First-principles data

r²SCAN+rVV10 run on PtTiZrHfS8 (space group P2/m) finished: avg. NN distance at the Pt site (6 neighbors) = 2.421 Å
r2SCAN run on SrPtAl2 (space group P21/m) finished: avg. NN distance at the Pt site (6 neighbors) = 2.562 Å